Computed values

With r2SCAN+rVV10, we obtain for monoclinic Be₂MgSe₃ (Cc, monoclinic) a magnetic moment per atom of 0.00 μ_B/atom.